Calculated properties

1. low-density amorphous InGaZnO$_4$ (5.53 g/cm³), Zn atom (bonded to 4 O; 3.43 Å from the defect) at interstitial H (charge +1; as a hydroxyl; nearest metals Ga at 2.5 Å, In at 2.7 Å, In at 2.7 Å, In at 2.8 Å and Zn at 3.1 Å): DFT (r2SCAN) (remark: not checked against measurements; a learned potential made the glass; without the cell's charged background, about 0.2 eV higher per unit of positive charge; with the core hole its sign may differ) ΔE$_B$(Zn 1s, initial state) with respect to the pristine-film Zn average -0.42 eV, initial-state Zn 1s core-level shift (CLS) from the same atom's binding energy in the pristine structure 0.21 eV
2. amorphous ternary oxide containing indium and zinc in a mole ratio of 1 to 3, Zn atom (bonded to 4 O; 2.66 Å from the defect) at interstitial H (charge -1; as H on metal; nearest metals Zn at 1.7 Å, Zn at 1.7 Å, Zn at 2.6 Å, Zn at 2.6 Å and Zn at 2.7 Å): DFT (r2SCAN) (remark: not checked against measurements; a learned potential made the glass; usually not the lowest form at this charge; without the cell's charged background, about 0.2 eV higher per unit of positive charge; with the core hole its sign may differ) ΔE$_B$(Zn 1s, initial state) with respect to the pristine-film Zn average 0.06 eV, initial-state Zn 1s core-level shift (CLS) from the same atom's binding energy in the pristine structure -0.23 eV